Compound  Space group  Case  Theory  Lowest optical phonon at the zone centre (negative if imaginary) [cm⁻¹]
AlZn3  R-3m  +3% biaxial strain in the (0001) plane  r²SCAN  84.32